First-principles data

compound & symmetry & system & method & surface energy per unit area [J/m²] \\
\hline
V$_3$Mn & Cmmm, no. 65 & (010) slab, 8.5 Å thick film & SevenNet-0 (machine-learned potential) & 2.9 \\